DFT results

r²SCAN with a full core hole run on amorphous InGaZnO4 cooled from the melt at 3 K/ps, O atom (neighbours Ga at 1.77 Å (which has 3 O), Ga at 1.83 Å (4 O), Zn at 2.08 Å (5 O); 3.12 Å from the defect) at an O vacancy (charge +2; the missing O was bonded to 1 In, 1 Ga and 1 Zn; nearest metals In at 2.1 Å, Ga at 2.4 Å, Zn at 2.7 Å, Ga at 3.6 Å and Ga at 3.7 Å), spectral broadening 1 eV, measured ZnO peak used as the energy calibration standard (remark: such values missed their lab check; a learned potential made the glass; includes a lasting rearrangement of the glass) finished: O K-edge XANES peak energy (peak 5 of 5) = 545.8 eV